Compound & Space group & System & Method & Remark & Result \\
\hline
NbTaK2O6 & P4/mmm, tetragonal & +3.6% shear strain between [001] and [100] & PBEsol & doubtful & mean electron effective mass 0.39 m_e \\
PtS2 (platinum disulfide) & - & atomically thin sheet & HSE06 & - & calculated smallest direct gap 2.924 eV \\
Sn2Rb2O3 & R-3m, rhombohedral & +1% biaxial strain in the (0001) plane, other dimensions held & PBE & - & calculated smallest direct gap 1.267 eV \\
B2 NiMn & Pm-3m, cubic & +1.2% biaxial strain in the (110) plane & MEAM (force field) & not the ground state & energy relative to the unstrained cell 2.311 meV/atom; mean in-plane stress, positive in tension 2.556 GPa \\
SnZrSe4 & Imma, orthorhombic & +2% biaxial strain in the (100) plane, other dimensions held & PBE & - & calculated band gap 0.00 eV \\
RuCu3 & P4/mmm & +1.5% shear strain between [110] and [001] & PBEsol & - & mean distance to the nearest neighbour 2.516 Å; shortest distance from Cu to its first shell of neighbours 2.511 Å; longest distance from Cu to its first shell of neighbours 2.658 Å \\
B3BiAsSb & P3m1, trigonal & - & PBEsol & - & elastic constant C13 36.54 GPa; elastic constant C33 248.4 GPa; elastic constant C44 75.44 GPa; Poisson's ratio (Hill average) 0.183; longitudinal speed of sound in a polycrystal 5.545 km/s; transverse speed of sound in a polycrystal 3.455 km/s \\
V3NiAg2O8 & R-3m, rhombohedral & - & PBE+U & - & net magnetic moment 0.36 μB/atom \\